Task: estimate the r²SCAN result for monoclinic ZrSiO4 (P21).
Answer: mean distance from the Si site to its 7 nearest neighbours 2.078 Å